Simulation summary

Crystal & Symmetry & Case & Theory & Remark & Average electron effective mass [mₑ] & measured \\
\hline
hexagonal Al2GaInN4 & P-6m2, #187 & under an applied pressure of 4 GPa & DFT-r2SCAN & - & 0.20 & - \\
Ga2AlN3 & Immm & +0.5% uniaxial strain along [001] & optB88-vdW & - & 0.28 & - \\
Pb2HfZrO6 & P4/mmm & - & DFT-PBEsol & doubtful & 0.27 & - \\
monoclinic Ge2SSe & P21/m, #11 & uniaxially strained by -0.8% along [100] & rev-vdW-DF2 & - & 0.25 & - \\
orthorhombic Cd3SeTe2 & Imm2, #44 & (001) in-plane biaxial strain of +1.5% & DFT-PBEsol & - & 0.05 & - \\
monoclinic W4SSe6Te & Cm, #8 & -2.25% biaxial strain in (100), no Poisson relaxation & GFN1-xTB (tight binding) & doubtful & 0.47 & - \\
trigonal GaAlCu2O4 & P-3m1, #164 & -3% biaxial strain in (0001), no Poisson relaxation & DFT-PBE & - & 0.54 & - \\
beta-Mg3As2 & P-3m1, #164 & +2% biaxial strain in (10-10), no Poisson relaxation & revTPSS & - & 0.09 & - \\
demicheleite-(Cl) (BiSCl) & Pnma & -3% uniaxial strain along [010] & PBEsol+D3(BJ) & - & 0.70 & - \\
trigonal ZnCdS2 & P3m1, #156 & (11-20) in-plane biaxial strain of +1.5% & DFT-PBEsol & - & 0.14 & - \\
rhombohedral AlGa2ScO6 & R3, #146 & - & DFT-PBE & - & 0.35 & - \\
Cu2InGaO4 & Pnnm & - & BLYP & doubtful: the gap is so narrow that the bands may be inverted & 0.40 & - \\
tetragonal SnZrSr2O6 & I4/m, #87 & - & PW91 & - & 0.52 & - \\
SnCO4 & C2 & - & DFT-PBE & - & 0.62 & - \\
monoclinic W4Se7S & Cm, #8 & - & PBE+D3(BJ) & doubtful & 0.46 & - \\
orthorhombic Ti2ZrHfS8 & Cmm2, #35 & (001) in-plane biaxial strain of +2% & DFT-PBE & doubtful & 0.42 & - \\
monoclinic AlGaIn2O6 & Cm, #8 & - & r2SCAN+rVV10 & - & 0.26 & - \\
monoclinic TiZrBiNaO6 & Cm, #8 & - & DFT-r2SCAN & doubtful & 2.68 & - \\
monoclinic TaLuO4 & P2/c, #13 & - & DFT-PBE & doubtful & 1.56 & - \\
8H-SiC & - & uniaxially strained by -1.5% along [0001] & GFN1-xTB (tight binding) & - & 0.54 & unstrained SiC (phase not stated): electron mass 0.6 m_e \\
lithium niobite (NbLiO2) & - & - & DFT-PBEsol & doubtful & 1.68 & - \\
orthorhombic Nb2O5 & Pbam, #55 & uniaxially strained by -0.5% along [010] & WC & doubtful & 0.97 & unstrained Nb2O5 (phase not stated): electron mass 3 m_e (density-of-states) \\
Zn4SSe2Te & I-4 & - & DFT-PBE & - & 0.10 & - \\
tetragonal PbZrSr2O6 & P4/mmm, #123 & - & DFT-r2SCAN & - & 0.24 & - \\
trigonal Al3SbAs2 & P3m1, #156 & -4.5% biaxial strain in (0001), no Poisson relaxation & DFT-PBE & doubtful: the gap is so narrow that the bands may be inverted & 0.31 & - \\
zincblende ZnTe & - & (001) in-plane biaxial strain of +2.4% & DFT-r2SCAN & - & 0.11 & unstrained ZnTe (F-43m): electron mass 0.12 m_e (average weighted mass) \\
orthorhombic Ti2PbSrO6 & Imm2, #44 & uniaxially strained by -1.5% along [001] & DFT-r2SCAN & - & 0.74 & - \\
monoclinic SnCd2SiN4 & Pc, #7 & - & DFT-PBE & - & 0.13 & - \\
tetragonal PbO & - & - & vdW-DF-cx & - & 0.29 & - \\
trigonal ScGe2SbSe5 & P3m1, #156 & (0001) in-plane biaxial strain of -2.25% & rev-vdW-DF2 & doubtful: the gap is so narrow that the bands may be inverted & 0.58 & - \\
ScBN2 & R3m & - & DFT-PBE & - & 1.37 & - \\
M'-TaYO4 & - & - & DFT-PBE & - & 1.86 & - \\